First-principles data

K₂Zr(BO₃)₂ (space group R3̄m) | r2SCAN | main component V_zz of the EFG tensor at O -6.24 ×10²¹ V/m² | O-site field-gradient asymmetry parameter 0.83 | O quadrupolar coupling constant C_Q (absolute value) 3.86 MHz | highest-frequency O NQR line 1.05 MHz
Nb₅S₂ (space group I4/mmm) | r2SCAN+rVV10 | main component V_zz of the EFG tensor at S 1.39 ×10²¹ V/m² | S-site field-gradient asymmetry parameter 0.00 | S quadrupolar coupling constant C_Q (absolute value) 2.34 MHz | highest-frequency S NQR line 1.17 MHz
Ba₂Pt₃CuGa₄ (space group P4̄m2) | r2SCAN | main component V_zz of the EFG tensor at Ba -1.99 ×10²¹ V/m² | Ba-site field-gradient asymmetry parameter 0.50 | Ba quadrupolar coupling constant C_Q (absolute value) 11.3 MHz | highest-frequency Ba NQR line 5.89 MHz | main component V_zz of the EFG tensor at Cu 4.35 ×10²¹ V/m² | Cu-site field-gradient asymmetry parameter 0.00
LaAg₂F₆ (space group C2/m) | r2SCAN | main component V_zz of the EFG tensor at Ag -6.69 ×10²¹ V/m² | Ag-site field-gradient asymmetry parameter 0.47 | main component V_zz of the EFG tensor at La -8.94 ×10²¹ V/m² | La-site field-gradient asymmetry parameter 0.59 | La quadrupolar coupling constant C_Q (absolute value) 44.5 MHz | highest-frequency La NQR line 9.19 MHz
Sr₃Rh₄Si₄ (space group I4̄3m) | r2SCAN | main component V_zz of the EFG tensor at Si -3.99 ×10²¹ V/m² | Si-site field-gradient asymmetry parameter 0.00
CsRbCaBr₄ (space group I4mm) | r2SCAN+rVV10 | main component V_zz of the EFG tensor at Cs -3.02 ×10²¹ V/m² | Cs-site field-gradient asymmetry parameter 0.00 | Cs quadrupolar coupling constant C_Q (absolute value) 0.250 MHz | highest-frequency Cs NQR line 0.054 MHz | main component V_zz of the EFG tensor at Rb -1.35 ×10²¹ V/m² | Rb-site field-gradient asymmetry parameter 0.00
Pt₂AuTe₃ (space group P3̄m1) | r2SCAN | main component V_zz of the EFG tensor at Te 17.0 ×10²¹ V/m² | Te-site field-gradient asymmetry parameter 0.77
FeAgGa (space group P4/nmm) | r2SCAN | main component V_zz of the EFG tensor at Fe 2.32 ×10²¹ V/m² | Fe-site field-gradient asymmetry parameter 0.00 | main component V_zz of the EFG tensor at Ag -1.11 ×10²¹ V/m² | Ag-site field-gradient asymmetry parameter 0.00 | main component V_zz of the EFG tensor at Ga -0.95 ×10²¹ V/m² | Ga-site field-gradient asymmetry parameter 0.00
Cs2KYBr6 (space group P21/c) | r2SCAN+rVV10 | main component V_zz of the EFG tensor at Cs 2.52 ×10²¹ V/m² | Cs-site field-gradient asymmetry parameter 0.89 | Cs quadrupolar coupling constant C_Q (absolute value) 0.209 MHz | highest-frequency Cs NQR line 0.041 MHz | main component V_zz of the EFG tensor at K -0.30 ×10²¹ V/m² | K-site field-gradient asymmetry parameter 0.57
Ba₃AgAl₄ (space group Pmmn) | r2SCAN | main component V_zz of the EFG tensor at Ag -15.2 ×10²¹ V/m² | Ag-site field-gradient asymmetry parameter 0.53
CaPdIn (space group P-62m) | r2SCAN | main component V_zz of the EFG tensor at Ca -0.73 ×10²¹ V/m² | Ca-site field-gradient asymmetry parameter 0.49 | Ca quadrupolar coupling constant C_Q (absolute value) 0.716 MHz | highest-frequency Ca NQR line 0.150 MHz | main component V_zz of the EFG tensor at In -2.02 ×10²¹ V/m² | In-site field-gradient asymmetry parameter 0.19
TaZn (space group Cmme) | r2SCAN | main component V_zz of the EFG tensor at Ta 6.19 ×10²¹ V/m² | Ta-site field-gradient asymmetry parameter 0.63 | Ta quadrupolar coupling constant C_Q (absolute value) 475 MHz | highest-frequency Ta NQR line 97.5 MHz | main component V_zz of the EFG tensor at Zn -3.13 ×10²¹ V/m² | Zn-site field-gradient asymmetry parameter 0.26
Sr₄Ca₃Ag (space group P4/mmm) | r2SCAN | main component V_zz of the EFG tensor at Ag -1.39 ×10²¹ V/m² | Ag-site field-gradient asymmetry parameter 0.00
NiCu₄Zn₃ (space group Immm) | r2SCAN | main component V_zz of the EFG tensor at Ni 1.84 ×10²¹ V/m² | Ni-site field-gradient asymmetry parameter 0.05 | Ni quadrupolar coupling constant C_Q (absolute value) 7.22 MHz | highest-frequency Ni NQR line 3.61 MHz
Mn₅Rh₆Sn (space group Immm) | r2SCAN | main component V_zz of the EFG tensor at Sn -0.98 ×10²¹ V/m² | Sn-site field-gradient asymmetry parameter 0.36
La₂Rh₄SnSb₃ (space group P4̄m2) | r2SCAN | main component V_zz of the EFG tensor at La 2.84 ×10²¹ V/m² | La-site field-gradient asymmetry parameter 0.86 | La quadrupolar coupling constant C_Q (absolute value) 14.2 MHz | highest-frequency La NQR line 2.79 MHz | main component V_zz of the EFG tensor at Sn -13.4 ×10²¹ V/m² | Sn-site field-gradient asymmetry parameter 0.00
Zr₄PdCu₃ (space group Pmm2) | r2SCAN | main component V_zz of the EFG tensor at Pd 11.2 ×10²¹ V/m² | Pd-site field-gradient asymmetry parameter 0.45 | Pd quadrupolar coupling constant C_Q (absolute value) 179 MHz | highest-frequency Pd NQR line 51.7 MHz
La6NiAg (space group I4/mmm) | r2SCAN | main component V_zz of the EFG tensor at Ni -1.49 ×10²¹ V/m² | Ni-site field-gradient asymmetry parameter 0.00 | Ni quadrupolar coupling constant C_Q (absolute value) 5.84 MHz | highest-frequency Ni NQR line 2.92 MHz | main component V_zz of the EFG tensor at Ag -4.90 ×10²¹ V/m² | Ag-site field-gradient asymmetry parameter 0.00
LaTiGe₃ (space group P6₃/mmc) | r2SCAN | main component V_zz of the EFG tensor at La 2.66 ×10²¹ V/m² | La-site field-gradient asymmetry parameter 0.00 | La quadrupolar coupling constant C_Q (absolute value) 13.3 MHz | highest-frequency La NQR line 2.84 MHz | main component V_zz of the EFG tensor at Ti -2.46 ×10²¹ V/m² | Ti-site field-gradient asymmetry parameter 0.00
La₂Ni₃PdGa₄ (space group P4̄m2) | r2SCAN | main component V_zz of the EFG tensor at La -2.50 ×10²¹ V/m² | La-site field-gradient asymmetry parameter 0.90 | La quadrupolar coupling constant C_Q (absolute value) 12.5 MHz | highest-frequency La NQR line 2.43 MHz | main component V_zz of the EFG tensor at Pd 9.10 ×10²¹ V/m² | Pd-site field-gradient asymmetry parameter 0.00
Pd5GaAs (space group P4/mmm) | r2SCAN | main component V_zz of the EFG tensor at Ga -0.94 ×10²¹ V/m² | Ga-site field-gradient asymmetry parameter 0.00 | Ga quadrupolar coupling constant C_Q (absolute value) 3.89 MHz | highest-frequency Ga NQR line 1.94 MHz | main component V_zz of the EFG tensor at As -0.25 ×10²¹ V/m² | As-site field-gradient asymmetry parameter 0.00
LuNiGa4 (space group Cmcm) | r2SCAN | main component V_zz of the EFG tensor at Lu 12.4 ×10²¹ V/m² | Lu-site field-gradient asymmetry parameter 0.33 | Lu quadrupolar coupling constant C_Q (absolute value) 1043 MHz | highest-frequency Lu NQR line 221 MHz | main component V_zz of the EFG tensor at Ni -1.70 ×10²¹ V/m² | Ni-site field-gradient asymmetry parameter 0.48
Ti2MoRh (space group P4/mmm) | r2SCAN | main component V_zz of the EFG tensor at Ti 0.12 ×10²¹ V/m² | Ti-site field-gradient asymmetry parameter 0.00 | Ti quadrupolar coupling constant C_Q (absolute value) 0.729 MHz | highest-frequency Ti NQR line 0.156 MHz | main component V_zz of the EFG tensor at Mo 8.51 ×10²¹ V/m² | Mo-site field-gradient asymmetry parameter 0.00
TiH₂Se₂ (space group C2/m) | r2SCAN+rVV10 | main component V_zz of the EFG tensor at Ti -2.31 ×10²¹ V/m² | Ti-site field-gradient asymmetry parameter 0.00 | Ti quadrupolar coupling constant C_Q (absolute value) 13.8 MHz | highest-frequency Ti NQR line 2.95 MHz | main component V_zz of the EFG tensor at H 3.23 ×10²¹ V/m² | H-site field-gradient asymmetry parameter 0.00